Simulation summary

When copper plutonium bromide (Cu2PuBr6) (P2_1/c) is calculated with r2SCAN+rVV10, the magnitude of the Pu spin magnetic moment with spin-orbit coupling is 4.03 μB and the total spin moment M_spin with spin–orbit coupling (SOC) is 3.87 μB per formula unit.